First-principles data

V_O with 2 added H near the m-HfO2(001)/a-SiO2 interface, d_int = 2.0 Å (in a-SiO2, from interface #1)
functional: HSE
remark: one site in one model; shallow levels aren't counted; the passivant doesn't stay bonded at the defect
lowest-formation-energy charge state at the VBM of monoclinic HfO2: 4 e
defect charge state favoured when the Fermi level sits at the conduction-band minimum of m-HfO2: 0.00 e